Simulation summary

Crystal	Symmetry	Case	Functional	Remark	Result
Ba3Ga4Ge2	C2/m, no. 12	-	DFT (r2SCAN)	-	E_f -0.64 eV per atom
BaGeP2	I-42d, no. 122	-	r2SCAN+rVV10	-	bandgap pressure coefficient αP -30.8 meV/GPa; theoretical volume deformation potential of the band gap aV 1.51 eV; theoretical derivative of the smallest direct gap with respect to ln V 5.20 eV; bulk modulus (K) 49.0 GPa
GePO3F	P21/c, no. 14	-	r2SCAN+rVV10 shifted to the HSE06 gap	-	long-wavelength refractive index 1.69; electronic dielectric constant 2.86; refractive index at 589 nm 1.71; birefringence in the long-wavelength limit 0.045; birefringence (λ = 589 nm) 0.051; Vd 42
La3AuZn2	P4/mmm	-	DFT (r2SCAN)	-	plasma energy ħω_p 4.06 eV; RMS Fermi velocity 4.79 ×10⁵ m/s; ρλ 16.6 ×10⁻¹⁶ Ω m²; ħω_p,min 3.48 eV; plasma frequency along the direction where it is highest 4.32 eV; figure of merit ρλ along the optimal transport axis 14.8 ×10⁻¹⁶ Ω m²
PKU-5 (Al4B6O15)	-	-	DFT (r2SCAN)	-	shear modulus of elasticity 80.2 GPa; Young's modulus E 195 GPa; Poisson's ratio ν 0.21; ρ 2.80 g/cm^3; bulk modulus (K) 103 GPa; universal elastic anisotropy index 1.0
WIr8	I4/mmm, no. 139	-	DFT (r2SCAN)	-	shear modulus of elasticity 231 GPa; Young's modulus E 575 GPa; Poisson's ratio ν 0.24; ρ 22.1 g/cm^3; bulk modulus (K) 372 GPa; universal elastic anisotropy index 0.23
ordered Rh2As0.5P0.5	P4/mmm, no. 123	-	DFT (r2SCAN)	-	occupation n_4d per Rh atom 8.2; occupied Rh 4d band centre relative to EF -2.81 eV; occupation n_4s per As atom 1.5; occupied As 4s band centre relative to EF -12.78 eV; occupation n_4p per As atom 3.3; occupied As 4p band centre relative to EF -5.46 eV
KGdGe2O6	C2/c	155Gd Mössbauer spectrum	DFT (r2SCAN)	-	gadolinium isomer shift δIS (rel. to source in SmPd3 matrix) 0.50 mm/s; signed quadrupole coupling constant (QCC) of Gd 6.43 mm/s; main component Vzz of the EFG tensor at Gd 14.6 ×10²¹ V/m²; EFG asymmetry parameter η at the Gd site 0.15
Cs2NaAsF6	Fm-3m	-	DFT (r2SCAN)	-	mean atoms-in-molecules (AIM) charge on Cs 0.92 e; mean atoms-in-molecules (AIM) charge on Na 0.91 e; mean atoms-in-molecules (AIM) charge on As 2.00 e; mean atoms-in-molecules (AIM) charge on F -0.79 e
NdCu2Ge2	I4/mmm	-	DFT (r2SCAN)	-	ε″ (interband, 0.5 eV) 13; ε″ (interband, 0.75 eV) 15; ε″ (interband, 1 eV) 25; ε″ (interband, 1.25 eV) 26; ε″ (interband, 1.5 eV) 21; ε″ (interband, 2 eV) 16
FeSc2NpO8	Cmmm	-	r2SCAN+U	-	electron effective mass for density of states calculations 23 mₑ; CB effective density of states at 300 K 2.7e+21 per cm³; gap to the next-higher conduction band in the same spin channel 0.02 eV; effective mass of a hole (m*h) 3.2 mₑ; hole DOS effective mass 3.8 mₑ; valence-band effective DOS at 300 K 1.8e+20 per cm³
Ba2CdO2Br2	C2/m	-	r2SCAN+rVV10	-	theoretical minimum direct energy gap 4.06 eV
Na3Tl3MgCl8	R-3m, no. 166	-	r2SCAN+rVV10	-	E_f -1.76 eV per atom
HfTaN	C2/m	-	DFT (r2SCAN)	metallic, and in good metals electrons carry most of the heat	bulk-to-shear modulus ratio 1.73; longitudinal sound velocity 5.45 km s⁻¹; S-wave velocity VS 3.11 km s⁻¹; average sound speed v_avg 3.46 km s⁻¹; Debye temp. 425 K; theoretical minimum κL 1.1 W/(m K)
Ta3MoCr8	P3m1	-	DFT (r2SCAN)	-	Ta 5d contribution to N(EF) in states per eV per Ta atom 0.67; Mo 4d contribution to N(EF) in states per eV per Mo atom 1.25; Cr 3d contribution to N(EF) in states per eV per Cr atom 1.00
NiPd3Zn	C2/c, no. 15	-	DFT (r2SCAN)	-	total magnetic moment per atom 0.24 μB per atom